Computed values

| Formula | Symmetry | Case | Theory | Result |
|---|---|---|---|---|
| RhCo₄Ga₅ | No. 123 | - | SevenNet-l3i5 (machine-learned potential) | lowest zone-center optical phonon frequency (negative if imaginary) 56.67 1/cm |
| CaPtN | No. 131 | - | SevenNet-l3i5 (machine-learned potential) | lowest zone-center optical phonon frequency (negative if imaginary) 59.24 1/cm |
| Cd3HgS2Te2 | Pmm2 | - | PET-MAD-S 1.6 (machine-learned potential) | lowest zone-center optical phonon frequency (negative if imaginary) 19.97 1/cm |
| Ba₂ZrNbO₆ | No. 123 | - | SevenNet-l3i5 (machine-learned potential) | lowest zone-center optical phonon frequency (negative if imaginary) 72.96 1/cm |
| GaAl₅P₆ | No. 157 | uniaxial strain ε = +1% along [112̄0] | PBEsol | lowest zone-center optical phonon frequency (negative if imaginary) 92.21 1/cm; mean high-frequency relative permittivity 8.743; directionally averaged long-wavelength refractive index 2.957 |
| In3VO4 | Imm2 | - | PET-OMAD-S (machine-learned potential) | lowest zone-center optical phonon frequency (negative if imaginary) 25.57 1/cm |
| FeRh₄ZnPb₂ | No. 123 | - | rVV10 | lowest zone-center optical phonon frequency (negative if imaginary) 72.96 1/cm |
| MnFe₂In | No. 123 | - | r²SCAN | lowest zone-center optical phonon frequency (negative if imaginary) 140.6 1/cm |
| C28H20N2O2S2 | P21/c | at 2 GPa | r2SCAN+D3(BJ) | lowest zone-center optical phonon frequency (negative if imaginary) 40.50 1/cm |
| Ta₃Mn₈Zn | No. 156 | - | MACE-MPA-0 (machine-learned potential) | lowest zone-center optical phonon frequency (negative if imaginary) 67.50 1/cm |
| Pd4NiCuSn2 | Pmmm | - | MACE-MPA-0 (machine-learned potential) | lowest zone-center optical phonon frequency (negative if imaginary) 75.62 1/cm |
| Li₄UO₅ | No. 87 | +2.25% (001) biaxial strain, out-of-plane dimension fixed | MACE-MPA-0 (machine-learned potential) | lowest zone-center optical phonon frequency (negative if imaginary) 93.15 1/cm |